| crystal | space group | theory | volume [Å³ per atom] |
|---|---|---|---|
| AgCu5Sn2 | Pm | DFT-LDA | 14 |
| CdZnSe2 | P3m1 | DFT-LDA | 25 |